First-principles data

[HISS] V_O–N complex near the o-Hf₀.₅Zr₀.₅O₂(100)/a-Al₂O₃ interface, in the amorphous Al₂O₃, 0.7 Å away from interface 1 (remark: one site in one model; a metastable level in HSE06; the same calculation in HSE06 missed its lab check): defect charge transition energy (0/-1) above the valence band edge of orthorhombic Hf₀.₅Zr₀.₅O₂ = 3.19 eV
[TASK] V_O–S complex near the o-Hf₀.₅Zr₀.₅O₂(100)/a-SiO₂ interface, at a depth of 0.3 Å in orthorhombic Hf₀.₅Zr₀.₅O₂, measured from interface 1 (remark: one site in one model; a metastable level in HSE06; the defect moves or rebonds away from this site; includes a wider rearrangement of the stack; its depth differs with its charge; the same calculation in HSE06 missed its lab check): defect charge transition energy (+4/+3) above the valence band edge of orthorhombic Hf₀.₅Zr₀.₅O₂ = 3.00 eV